Computed values

1. ordered Hg0.5Cd1.5Ta2O7 (C2/m): HSE06 magnetic moment per atom 0.00 μB per atom
2. La6TaO12 (R-3): r2SCAN E_f -3.53 eV/atom